We ran r2SCAN on amorphous Fe-B-P (13 at.% B and 8 at.% P, balance Fe) (remark: a learned potential made the glass) and found that its mass density (ρ) is 7.220 g/cm³, its average number of nearest neighbors per atom is 12.1, its average bond length is 2.503 angstrom and its formation energy is -0.0251 eV atom⁻¹.
We ran r²SCAN+rVV10 on amorphous hafnium aluminum scandium oxide (Hf0.64Al0.22Sc0.14O1.82) (remark: a learned potential made the glass) and found that its mass density (ρ) is 7.666 g/cm³, its Young modulus is 140 GPa, its average number of nearest neighbors per cation is 5.96, its average bond length is 2.059 angstrom and its formation energy is -3.63 eV atom⁻¹.
We ran r²SCAN+rVV10 on amorphous SiAlBaON (26.1 at.% Si, 9.3 at.% Al, 6.7 at.% Ba, 27.8 at.% O and 30.1 at.% N) (remark: a learned potential made the glass) and found that its mass density (ρ) is 3.411 g/cm³, its Young modulus is 122 GPa, its average number of nearest neighbors per cation is 4.61, its average bond length is 2.044 angstrom and its formation energy is -2.06 eV atom⁻¹.
We ran r²SCAN+rVV10 on amorphous Al65Sr35 oxide (remark: a learned potential made the glass) and found that its mass density (ρ) is 3.575 g/cm³, its Young modulus is 87.4 GPa, its average number of nearest neighbors per cation is 5.02, its average bond length is 2.160 angstrom and its formation energy is -3.26 eV atom⁻¹.
When amorphous Se-Sb-Ge (26 at.% Sb and 17 at.% Ge, balance Se) is calculated with r²SCAN+rVV10 (remark: a learned potential made the glass), the mass density (ρ) is 4.974 g/cm³, the Young modulus is 19.7 GPa, the average number of nearest neighbors per atom is 2.64, the average bond length is 2.556 angstrom and the formation energy is -0.167 eV atom⁻¹.
We ran r²SCAN+rVV10 on amorphous Se-Ge (48 at.% Ge, balance Se) (remark: a learned potential made the glass) and found that its mass density (ρ) is 4.746 g/cm³, its Young modulus is 29.4 GPa, its average number of nearest neighbors per atom is 2.96, its average bond length is 2.491 angstrom and its formation energy is -0.134 eV atom⁻¹.
When amorphous tin aluminum oxide (Sn0.79Al0.21O1.895) is calculated with r²SCAN+rVV10 (remark: a learned potential made the glass), the mass density (ρ) is 5.966 g/cm³, the Young modulus is 127 GPa, the average number of nearest neighbors per cation is 5.59, the average bond length is 2.022 angstrom and the formation energy is -1.99 eV atom⁻¹.
When amorphous Al50Mg25Zr16Si9 oxynitride with 15% N is calculated with r²SCAN+rVV10 (remark: a learned potential made the glass), the mass density (ρ) is 3.502 g/cm³, the Young modulus is 136 GPa, the average number of nearest neighbors per cation is 4.68, the average bond length is 1.922 angstrom and the formation energy is -2.89 eV atom⁻¹.
When amorphous Se-Si-Ge (23 at.% Si and 19 at.% Ge, balance Se) is calculated with r²SCAN+rVV10 (remark: a learned potential made the glass), the mass density (ρ) is 3.800 g/cm³, the Young modulus is 19.7 GPa, the average number of nearest neighbors per atom is 2.82, the average bond length is 2.387 angstrom and the formation energy is -0.275 eV atom⁻¹.
We ran r²SCAN+rVV10 on amorphous Te-Se-Si (32 at.% Se and 31 at.% Si, balance Te) (remark: a learned potential made the glass) and found that its mass density (ρ) is 3.916 g/cm³, its Young modulus is 13.3 GPa, its average number of nearest neighbors per atom is 2.63, its average bond length is 2.430 angstrom and its formation energy is -0.178 eV atom⁻¹.
When amorphous Al54Y36Sr10 oxynitride with 20% N is calculated with r²SCAN+rVV10 (remark: a learned potential made the glass), the mass density (ρ) is 4.062 g/cm³, the Young modulus is 120 GPa, the average number of nearest neighbors per cation is 5.08, the average bond length is 2.134 angstrom and the formation energy is -3.03 eV atom⁻¹.
When amorphous Te-Si-Ge-Sb (19 at.% Si, 11 at.% Ge and 8 at.% Sb, balance Te) is calculated with r²SCAN+rVV10 (remark: a learned potential made the glass), the mass density (ρ) is 4.869 g/cm³, the Young modulus is 18.3 GPa, the average number of nearest neighbors per atom is 2.70, the average bond length is 2.623 angstrom and the formation energy is 0.0224 eV atom⁻¹.
We ran r²SCAN+rVV10 on amorphous aluminum lanthanum silicon hafnium oxide (Al0.34La0.28Si0.26Hf0.12O1.69) (remark: a learned potential made the glass) and found that its mass density (ρ) is 4.765 g/cm³, its Young modulus is 91.9 GPa, its average number of nearest neighbors per cation is 5.25, its average bond length is 2.086 angstrom and its formation energy is -3.39 eV atom⁻¹.
When amorphous HfSiAlON (28.6 at.% Hf, 7.4 at.% Si, 2.7 at.% Al, 31.9 at.% O and 29.4 at.% N) is calculated with r²SCAN+rVV10 (remark: a learned potential made the glass), the mass density (ρ) is 8.361 g/cm³, the Young modulus is 164 GPa, the average number of nearest neighbors per cation is 5.41, the average bond length is 2.055 angstrom and the formation energy is -2.56 eV atom⁻¹.
When amorphous BSiON (22.6 at.% B, 15.7 at.% Si, 55 at.% O and 6.8 at.% N) is calculated with r²SCAN+rVV10 (remark: a learned potential made the glass), the mass density (ρ) is 2.071 g/cm³, the Young modulus is 48.4 GPa, the average number of nearest neighbors per cation is 3.38, the average bond length is 1.504 angstrom and the formation energy is -2.48 eV atom⁻¹.
When amorphous Ti75Ge15Al10 oxide is calculated with r²SCAN+rVV10 (remark: a learned potential made the glass), the mass density (ρ) is 3.905 g/cm³, the Young modulus is 109 GPa, the average number of nearest neighbors per cation is 5.23, the average bond length is 1.906 angstrom and the formation energy is -3.04 eV atom⁻¹.